Computed values

formula	case	theory	remark	result
amorphous In-Ga-Zn-O (In:Ga:Zn = 1:3:2)	H atom (neighbours Ga at 1.55 Å (which has 3 O); nearest O at 2.48 and 2.49 Å) at an O vacancy holding one H (charge 0; as H on metal; the missing O was bonded to 2 Ga and 1 Zn; nearest metals Zn at 1.4 Å, Ga at 1.9 Å, Ga at 2.3 Å, Zn at 3.1 Å and Zn at 3.7 Å)	LAK on r²SCAN geometries	a learned potential made the glass; this form is never the stable one in HSE06	s-orbital spin population in the atom's PAW sphere 0.000 electrons
Ga<sub>2</sub>O<sub>3</sub> with an amorphous structure	H atom (no metal; nearest O at 2.28 and 2.31 Å) with the most spin in its sphere at interstitial H (charge 0; as unbonded H; nearest metals Ga at 2.4 Å, Ga at 2.4 Å, Ga at 2.5 Å, Ga at 2.7 Å and Ga at 3.0 Å)	r2SCAN	a learned potential made the glass; this form is never the stable one in HSE06	s-orbital spin population in the atom's PAW sphere 0.342 electrons
a-In-Ga-O (cation ratio In:Ga = 2:1)	Ga atom (neighbours O at 1.84, 1.88 and 1.89 Å; nearest metal Ga at 3.13 Å; 1.81 Å from the defect) with the most spin in its sphere at an O vacancy (charge +1; the missing O was bonded to 2 In and 2 Ga; nearest metals Ga at 1.8 Å, In at 2.5 Å, Ga at 2.6 Å, In at 2.8 Å and Ga at 3.4 Å)	HSE06 on r²SCAN geometries	a learned potential made the glass; it may ionize in a larger cell; this form is never the stable one in HSE06	s-orbital spin population in the atom's PAW sphere 0.135 electrons; n<sub>p</sub>↑ − n<sub>p</sub>↓ within the atomic PAW sphere 0.111 electrons; local d spin magnetization in the PAW sphere 0.008 electrons
non-crystalline InGaZnO<sub>4</sub> formed by cooling at 3 kelvin per picosecond	In atom (neighbours O at 2.02, 2.08, 2.29 and 2.53 Å; nearest metal Zn at 3.23 Å; 2.04 Å from the defect) with the most spin in its sphere at an O vacancy (charge +1; the missing O was bonded to 2 In and 1 Zn; nearest metals In at 2.0 Å, In at 2.1 Å, Zn at 2.1 Å, Ga at 2.9 Å and Zn at 3.4 Å)	r2SCAN	a learned potential made the glass; this form is never the stable one in HSE06	s-orbital spin population in the atom's PAW sphere 0.107 electrons; n<sub>p</sub>↑ − n<sub>p</sub>↓ within the atomic PAW sphere 0.060 electrons; local d spin magnetization in the PAW sphere 0.002 electrons
a-In-Ga-O (cation ratio In:Ga = 1:1)	In atom (neighbours O at 2.02, 2.07 and 2.16 Å; nearest metal In at 3.12 Å; 2.83 Å from the defect) with the most spin in its sphere at interstitial H (charge 0; as a hydroxyl; nearest metals Ga at 2.4 Å, Ga at 2.6 Å, In at 2.7 Å, In at 2.8 Å and Ga at 2.8 Å)	HSE06 on r²SCAN geometries	a learned potential made the glass; this form is never the stable one in HSE06	s-orbital spin population in the atom's PAW sphere 0.172 electrons; n<sub>p</sub>↑ − n<sub>p</sub>↓ within the atomic PAW sphere 0.113 electrons; local d spin magnetization in the PAW sphere 0.004 electrons
amorphous In-Ga-Zn-O (In:Ga:Zn = 1:3:6)	Zn atom (neighbours O at 1.93, 2.04 and 2.08 Å; H at 1.82 Å; nearest metal Zn at 2.84 Å; 1.69 Å from the defect) at an O vacancy holding one H (charge 0; as H on metal; the missing O was bonded to 1 In, 1 Ga and 2 Zn; nearest metals Zn at 1.7 Å, Zn at 1.9 Å, Ga at 2.2 Å, In at 2.3 Å and Zn at 2.8 Å)	HSE06 on r²SCAN geometries	a learned potential made the glass; it may ionize in a larger cell; this form is never the stable one in HSE06	s-orbital spin population in the atom's PAW sphere 0.035 electrons; n<sub>p</sub>↑ − n<sub>p</sub>↓ within the atomic PAW sphere 0.031 electrons; local d spin magnetization in the PAW sphere 0.014 electrons
a-In-Zn-O (cation ratio In:Zn = 1:2)	In atom (neighbours O at 2.11, 2.14, 2.14, 2.17 and 2.27 Å; H at 2.18 Å; nearest metal Zn at 3.03 Å; 2.18 Å from the defect) at interstitial H (charge 0; as H on metal; nearest metals Zn at 1.7 Å, In at 2.2 Å, Zn at 2.3 Å, Zn at 2.7 Å and In at 3.2 Å)	HSE06 on r²SCAN geometries	a learned potential made the glass; the structure isn't a minimum in HSE06; this form is never the stable one in HSE06	s-orbital spin population in the atom's PAW sphere -0.007 electrons; n<sub>p</sub>↑ − n<sub>p</sub>↓ within the atomic PAW sphere -0.005 electrons; local d spin magnetization in the PAW sphere 0.007 electrons
amorphous In-Ga oxide (In:Ga = 3:1)	O atom (neighbours Ga at 1.88 Å (which has 4 O), Ga at 1.88 Å (3 O), In at 2.13 Å (6 O); 2.85 Å from the defect) at an O vacancy (charge +1; the missing O was bonded to 2 In and 1 Ga; nearest metals Ga at 1.8 Å, In at 2.1 Å, In at 2.7 Å, In at 2.9 Å and In at 3.7 Å)	r2SCAN	a learned potential made the glass; this form is never the stable one in HSE06	s-orbital spin population in the atom's PAW sphere 0.007 electrons; n<sub>p</sub>↑ − n<sub>p</sub>↓ within the atomic PAW sphere 0.062 electrons
amorphous In-Ga oxide (In:Ga = 1:2)	In atom (neighbours O at 2.07, 2.15, 2.19, 2.20, 2.32 and 2.45 Å; nearest metal Ga at 3.00 Å; 4.17 Å from the defect) at an O vacancy (charge +1; the missing O was bonded to 1 In and 3 Ga; nearest metals Ga at 2.1 Å, In at 2.1 Å, Ga at 2.2 Å, Ga at 2.4 Å and Ga at 3.2 Å)	HSE06 on r²SCAN geometries	a learned potential made the glass; it may ionize in a larger cell; this form is never the stable one in HSE06	s-orbital spin population in the atom's PAW sphere 0.003 electrons; n<sub>p</sub>↑ − n<sub>p</sub>↓ within the atomic PAW sphere 0.001 electrons; local d spin magnetization in the PAW sphere 0.000 electrons
amorphous In-Ga-Zn oxide (In:Ga:Zn = 5:1:6)	O atom (neighbours Zn at 1.99 Å (which has 4 O), In at 2.09 Å (4 O), In at 2.19 Å (5 O), Zn at 2.24 Å (5 O); 2.83 Å from the defect) at an O vacancy (charge +1; the missing O was bonded to 2 In, 1 Ga and 1 Zn; nearest metals Ga at 1.8 Å, In at 2.0 Å, Zn at 2.4 Å, In at 2.7 Å and In at 3.6 Å)	r2SCAN	a learned potential made the glass; this form is never the stable one in HSE06	s-orbital spin population in the atom's PAW sphere 0.003 electrons; n<sub>p</sub>↑ − n<sub>p</sub>↓ within the atomic PAW sphere 0.053 electrons
amorphous In-Ga-Zn-O (In:Ga:Zn = 1:2:1)	H atom (no metal; nearest O at 2.44 and 2.65 Å; H at 0.748 Å) at an O vacancy holding two H (charge +1; as H2; the missing O was bonded to 1 In, 1 Ga and 1 Zn; nearest metals Ga at 2.0 Å, Zn at 2.0 Å, In at 2.9 Å, Ga at 3.1 Å and Ga at 3.2 Å)	LAK on r²SCAN geometries	a learned potential made the glass; this form is never the stable one in HSE06	s-orbital spin population in the atom's PAW sphere 0.011 electrons
amorphous In-Ga-Zn-O (In:Ga:Zn = 1:4:1)	In atom (neighbours O at 2.07, 2.08, 2.12, 2.20 and 2.31 Å; nearest metal Zn at 2.89 Å; 4.87 Å from the defect) at an O vacancy (charge +1; the missing O was bonded to 1 In and 2 Ga; nearest metals Ga at 1.7 Å, In at 2.2 Å, Ga at 2.7 Å, In at 3.4 Å and Ga at 3.4 Å)	LAK on r²SCAN geometries	a learned potential made the glass; this form is never the stable one in HSE06	s-orbital spin population in the atom's PAW sphere 0.002 electrons; n<sub>p</sub>↑ − n<sub>p</sub>↓ within the atomic PAW sphere 0.000 electrons; local d spin magnetization in the PAW sphere 0.000 electrons